Task: estimate the HSE result for the (110) surface of ZnSnBi2 (space group I-42d) (9.1 Å film).
Answer: computed band gap 0.25 eV

Task: estimate the DFT-LDA result for monoclinic Bi3GaAl2Cd3Te3 (space group Cm).
Answer: volume 32.0 Å³ per atom

Q: What does HSE give for a (110)-oriented tetragonal ZnCoMn2 surface (space group P4mm) (8.0 Å film) (remark: doubtful)?
A: The work function is 4.66 eV.

Task: estimate the GGA-PBEsol result for InAlS2 (space group C2/m).
Answer: lattice constant a 10.35 Å, lattice constant b 5.792 Å, lattice constant c 6.595 Å, density 3.467 g/cm³, mean distance to the nearest neighbour 2.364 Å and β of the conventional cell 93.26 °

Task: estimate the BEEF-vdW result for monoclinic tantalum(IV) telluride (space group C2/m).
Answer: formation energy -0.32 eV per atom

Task: estimate the PET-OMAD-S+D3(BJ) (machine-learned potential) result for a (100)-oriented tetragonal LiNa2PSe4 surface (space group I-4) (7.1 Å film).
Answer: surface energy 0.44 J/m²

Task: estimate the PET-MAD-S 1.6 (machine-learned potential) result for a (100)-oriented tetragonal Zr5Sc4 surface (space group I4/mmm) (9.5 Å film).
Answer: surface energy 1.64 J/m²

Task: estimate the r²SCAN result for a neutral Ga monovacancy (site 4 of 6) in monoclinic Ga6NPAs4 (space group Cm) (36-atom cell, from the pure elements).
Answer: formation energy 3.63 eV

Q: What does r²SCAN give for a (101)-oriented tetragonal Al4Mo2Sc surface (space group I4/mmm) (12.3 Å film)?
A: The density of states within about 0.2 eV of the Fermi level is 0.433 states/eV per atom.

Q: What does r²SCAN give for a (100)-oriented tetragonal CdFrP surface (space group P4/nmm) (15.7 Å film)?
A: The surface energy is 0.40 J/m².

Q: What does PBE0 give for tetragonal CuPN2 (space group I-42d)?
A: The computed widest gap near the Fermi level is 4.041 eV and the computed gap between filled and empty levels is 4.041 eV.

Task: estimate the HSE result for tetragonal IrLaCa2Sr (space group P4/mmm).
Answer: bulk modulus 34 GPa